hydroxylated monoclinic ZrO2(-111), with 4.5 bridging OH per nm², after adsorbing 6.0 HCl per nm², removal of one surface atom as H2O(g), 1.33 nm² cell by HSE06//r2SCAN+rVV10 (remark: not checked against measurements; a rebuilt layer, which a real surface needn't reach; an upper bound) → minimum removal energy over the sites sampled, any ligands coming from the surface 0.95 eV
rearranged, otherwise clean β-Ga2O3(010) slab with HCl adsorbed at an areal density of 7.3 nm⁻², removal of one surface atom as GaCl3(g), 1.37 nm² surface cell by rev-vdW-DF2//r2SCAN+rVV10 (remark: not checked against measurements; a rebuilt layer, which a real surface needn't reach; an upper bound) → minimum removal energy over the sites sampled, any ligands coming from the surface 1.37 eV
HF-treated amorphous HfO2 (bare before treatment, 5.0 HF/nm² adsorbed), removal of one surface atom as H2O(g), 1.20 nm² surface cell by RPBE//r2SCAN+rVV10 (remark: not checked against measurements; a rebuilt layer, which a real surface needn't reach; an upper bound; one patch of a glass that a learned potential made) → minimum removal energy over the sites sampled, any ligands coming from the surface 0.91 eV
Si0.5Ge0.5(100)-2×1 with one H per dimer atom, post-adsorption of 2.4 HF/nm², removal of one surface atom as GeH2(g), 1.23 nm² surface cell by RPBE//r2SCAN+rVV10 (remark: not checked against measurements; a rebuilt layer, which a real surface needn't reach; an upper bound; one random arrangement of the alloy) → minimum removal energy over the sites sampled, any ligands coming from the surface 2.08 eV
rearranged form of amorphous Si3N4 with F and NH, after replacing 2.6 N per nm² by 3 F each, removal of one surface atom as SiF4(g), 1.16 nm² surface cell by HSE06//r2SCAN+rVV10 (remark: not checked against measurements; a rebuilt layer, which a real surface needn't reach; an upper bound; one patch of a glass that a learned potential made) → minimum removal energy over the sites sampled, any ligands coming from the surface 2.91 eV
initially bare Al(110), after adsorbing 2.2 Br per nm², removal of one surface atom as AlBr(g), 0.90 nm² cell by r2SCAN+rVV10 (remark: not checked against measurements; an upper bound) → minimum removal energy over the sites sampled, any ligands coming from the surface 2.61 eV
H/ML-MoS2 at 5.7 H per nm², removal of one surface atom as SH(g), 1.40 nm² surface cell by rev-vdW-DF2//r2SCAN+rVV10 (remark: not checked against measurements; an upper bound; this coverage is unstable against its neighbours, or a lower structure was missed) → minimum removal energy over the sites sampled, any ligands coming from the surface 0.45 eV
initially bare TiN(100), after replacing 2.8 N per nm² by 3 F each, removal of one surface atom as Ti(g), 0.71 nm² cell by r2SCAN+rVV10 (remark: not checked against measurements; a rebuilt layer, which a real surface needn't reach; an upper bound) → minimum removal energy over the sites sampled, any ligands coming from the surface 6.90 eV